Calculations on conversion of the ring substituent C(CH)(CH2) to C(C)(CH2) in adsorbed cyclo[C(C(CH)(CH2))CH(O)CHC(C)CHCH], with release of H* onto Ru(0001) with harmonic transition-state theory on r2SCAN+rVV10//rev-vdW-DF2 (remark: the same calculation in rev-vdW-DF2 missed its lab check on barriers) yield a log10 of the forward rate constant in s⁻¹ (200 °C) of 9.5, a log10 of the forward rate constant in s⁻¹ (300 °C) of 10.1, a log10 of the forward rate constant in s⁻¹ (400 °C) of 10.5 and a log10 of the backward rate constant in s⁻¹ (300 °C, per site at unit coverages) of 6.6.

Calculations on the reaction cyclo[C(CHCH)CCHCHCHCH]* → cyclo[C(CHCH)CCCHCHCH]* + H* on Mo(321) with harmonic transition-state theory on r2SCAN+rVV10//rev-vdW-DF2 (remark: the same calculation in rev-vdW-DF2 missed its lab check on barriers) yield a log10 of the forward rate constant in s⁻¹ (200 °C) of 12.4, a log10 of the forward rate constant in s⁻¹ (300 °C) of 12.6, a log10 of the forward rate constant in s⁻¹ (400 °C) of 12.7 and a log10 of the backward rate constant in s⁻¹ (300 °C, per site at unit coverages) of 2.6.